| Compound | Symmetry | System | Functional | Result | experiment |
|---|---|---|---|---|---|
| Ag2CdGeS4 | I-42m | (100) slab, 11.2 Å film | HSE06 | theoretical Eg 1.94 eV | bulk Ag2CdGeS4 (orthorhombic, Pna2_1, Pna21): band gap = 2.32 eV |
| Sc3SeS2 | Immm | Va_Se⁰ center, 30-atom cell, from the pure elements | MACE-MPA-0 (machine-learned potential) | energy of formation 3.22 eV | - |
| Zr2AuC (zirconium gold carbide) | Cmcm | (100) slab, 6.5 Å film | AM05 | density of electronic states g(E) within roughly 0.2 eV on either side of the Fermi level 0.616 states/eV per atom | - |
| ZrNbMo2Cr4C4 | I4mm | - | r2SCAN+rVV10 | enthalpy of formation -0.17 eV/atom | - |
| In5GaSb6 (indium gallium antimonide) | C2 | (100) slab, 6.8 Å film | HISS+SOC | ionisation energy 5.05 eV | - |
| AgSeO3 | P-1 | sheet, 1 layer | vdW-DF3-opt2 | theoretical Eg 0.61 eV | - |
| YFe2BSi | I4mm | (100) slab, 7.4 Å film | HISS | electron work function 3.62 eV | - |
| CuSbTe | Pnma | Zn substituting for Cu, 1 in 8 | HSE06 | theoretical max. energy gap near EF 0.234 eV; theoretical HOMO-LUMO energy gap ΔEHL 0.000 eV | - |